At the PET-OMAD-S (machine-learned potential) level, Nb2Se3 (P21/m) (+3% shear strain between [001] and [010]) shows a ΔE vs. the undeformed cell of 2.014 meV per atom and a τ_shear of 1.106 GPa.

At the SCAN level, TaP (I4₁md) ((100)-plane biaxial strain: +3%, cell clamped out of plane) shows a ΔE vs. the undeformed cell of 38.96 meV per atom and an average in-plane stress (tensile positive) of 12.87 GPa.

According to r²SCAN, tetragonal SnSrO₃ (I4/mcm) ((001) biaxial strain, ε = -1.5%) has a ΔE vs. the undeformed cell of 5.960 meV per atom and an average in-plane stress (tensile positive) of -4.580 GPa.

At the r²SCAN level, CsIO₃ (R3m) ((0001) biaxial strain, ε = -0.8%) shows a ΔE vs. the undeformed cell of 0.660 meV per atom and an average in-plane stress (tensile positive) of -0.461 GPa.